DFT results

Compound	Symmetry	System	Functional	Remark	Result
amorphous InGaZnO_x (In/Ga/Zn molar ratio 3/1/2)	-	O atom (bonded to 4 In; 2.83 Å from the defect) at interstitial H (charge -1; as H on metal; nearest metals In at 1.8 Å, In at 2.0 Å, In at 2.8 Å, In at 3.0 Å and In at 3.4 Å)	HSE06 on r²SCAN geometries	such values missed their lab check; a learned potential made the glass; usually not the lowest form at this charge; includes a lasting rearrangement of the glass; the sign means little, as η is near 1	C_Q (e²qQ/h) of ¹⁷O 2.71 MHz
scission of surface-bound CCCCC into surface-bound CCCC and a carbon adatom on Ru(0001)	-	-	harmonic transition-state theory on r²SCAN+rVV10//rev-vdW-DF2	the same calculation in rev-vdW-DF2 missed its lab check on barriers	200 °C forward rate constant, log10(k/s⁻¹) 2.2; 300 °C forward rate constant, log10(k/s⁻¹) 4.1; 400 °C forward rate constant, log10(k/s⁻¹) 5.4; log10 of the reverse rate constant in s⁻¹ at 300 °C, per site at unit coverages 1.2
amorphous Al2O3 with 7.2 OH/nm²	-	reaction MoOCl4 → MoOCl3* + Cl*, cell footprint 1.11 nm²	optB88-vdW//r²SCAN+rVV10	r2SCAN+rVV10 missed its lab check on barriers; includes a surface proton's move; one patch of a glass that a learned potential made; the saddle may be that of another motion; the slab has a lower form	activation energy E_a referenced to the adsorbed state 1.19 eV
first intermediate in the aqueous cleavage of the Si-Si bond of SiH2(OH)-Si(OH)3 (a cluster model of silicon) by HF2⁻	-	3 further explicit waters, etchant at 1 mol/L, associative path; at this point: adduct	ωB97M-V/SMD//B3LYP-D4	-	Wiberg bond order (WBO) of the silicon–silicon bond to the leaving group 0.85; IAO-derived charge of the silicon center 0.75 e; IAO partial charge of the leaving silicon atom 1.52 e; new-bond Si–F Wiberg index 0.46
free-standing (01-11) film of 6 cation layers cut from hexagonal (P-3m1) La2O3	-	bare slab, lateral cell dimensions optimized, areas based on the original cut, indices in the 3.9 × 3.9 × 6.1 Å basis	one-shot HSE06 on r²SCAN+rVV10 orbitals and geometries	not checked against measurements	surface energy γ (mean of both faces) 0.65 J m-2; energy relative to the bulk hexagonal (P-3m1) phase 185.2 meV per cation
cubic W	Im-3m	substitutional platinum dopant	PBEsol	this method missed its lab check	change in defect formation energy at -1.5% volumetric strain under hydrostatic deformation -10 meV; change in defect formation energy at +1.5% volumetric strain under hydrostatic deformation 7 meV; formation energy relative to the unstrained crystal at -2% biaxial strain in the (110) plane -38 meV; formation energy relative to the unstrained crystal at +2% biaxial strain in the (110) plane -11 meV; change in defect formation energy at -1% strain under uniaxial stress along [100] -15 meV; change in defect formation energy at +1% strain under uniaxial stress along [100] -10 meV
amorphous InGaZnO_x (In/Ga/Zn molar ratio 1/3/2)	-	Zn atom (bonded to 4 O at 1.87 to 2.10 Å), no defects, quench #4	r²SCAN	such values missed their lab check; a learned potential made the glass	⁶⁷Zn NMR quadrupolar coupling parameter C_Q 24.4 MHz; η_Q 0.69
decomposition RhCl(CO)2* → Rh(CO)2* + Cl* over MnP-structured RhSi (011), Si termination, axes b < a < c	-	-	rev-vdW-DF2	this method puts whole depositions too far uphill	ΔE of reaction with adsorbates at infinite separation -0.63 eV